Crystal, Symmetry, Functional, Result
AlTcTi₂, Fm3̄m, r2SCAN, net spin moment 0.00 μB/atom
CrInF₃, P4/mmm, r²SCAN+U, ρ_calc 4.89 g/cc; signed distance to the hull of all other phases (positive above) 155 meV/atom